Calculated properties

| formula | system | method | remark | result |
|---|---|---|---|---|
| otherwise H-covered Si(110) | reaction SnH3* → SnH* + H2(g) (elimination from an adsorbed fragment; the group's H leaves with one of its own H atoms) at two bonded surface atoms (Si-SnH3 and Si-H), 1.25 nm² cell | transition-state theory on RPBE//r2SCAN+rVV10 | not checked against measurements; a higher saddle may lie on the way; the surface rearranged as it relaxed | log₁₀ of the first-order rate constant for barrier crossing at 400 °C, in s⁻¹ 4.7; log₁₀ of the first-order rate constant for barrier crossing at 600 °C, in s⁻¹ 6.7; log₁₀ of the first-order rate constant for barrier crossing at 800 °C, in s⁻¹ 7.9; log₁₀ of the first-order rate constant for barrier crossing at 1000 °C, in s⁻¹ 8.8 |
| amorphous SiO2 with 4.1 OH per nm² | etch step (*O)SiF3 + H2O(g) + H2O(g) → *OH + H2O(g) + SiF3(OH)(g) (H2O breaking the last Si-O back bond, with a second H2O as the proton's relay; once the site has reacted with 2 HF), at the Si that starts bonded to F at 1.56, F at 1.57, F at 1.57 and O at 1.60 Å, whose 1.60 Å bond breaks, 1.45 nm² cell | transition-state theory on HSE06-D3(BJ)//r2SCAN+rVV10 with a CCSD(T) cluster correction | r2SCAN+rVV10 missed its lab check on barriers; one patch of a glass that a learned potential made; one site of one small amorphous model; the products lie above the transition state; the surface is metastable, as it has a lower form | log10 of the forward rate constant (s⁻¹) at 25 °C, starting from the adsorbed reactant 2.1; log10 of the forward rate constant (s⁻¹) at 250 °C, starting from the adsorbed reactant 7.3; log10 of the forward rate constant (s⁻¹) at 600 °C, starting from the adsorbed reactant 10.1 |
| Si$_{0.5}$Ge$_{0.5}$(100)-(2×1), with one Cl on each dimer atom | etch step (*Ge)GeCl3 → *GeCl + GeCl2(g) (GeCl2 leaving; once the site has reacted with 2 Cl2), initial bond lengths of one Ge at the site: Ge–Cl 2.17, 2.17 and 2.18 Å, Ge–Ge 2.57 Å, 1.22 nm² surface cell | transition-state theory on HSE06-D3(BJ)//r2SCAN+rVV10 with a ωB97M-V cluster correction | r2SCAN+rVV10 missed its lab check on barriers; a lower path may exist; includes the strain of a crowded layer; one random arrangement of the alloy | log10 of the barrier-crossing rate constant in s⁻¹ at 25 °C 3.6; log10 of the barrier-crossing rate constant in s⁻¹ at 250 °C 7.8; log10 of the barrier-crossing rate constant in s⁻¹ at 600 °C 10.0 |